Computed values

Compound  Space group  System  Theory  Remark  VBM depth below vacuum [eV]
Ga6Se5S  Cm, #8  sheet, 2 layers  HSE06+D3(BJ)  doubtful  6.08
GaAl3N3As  P3m1, #156  (11-20) facet, 6.5 Å film  HSE  -  4.98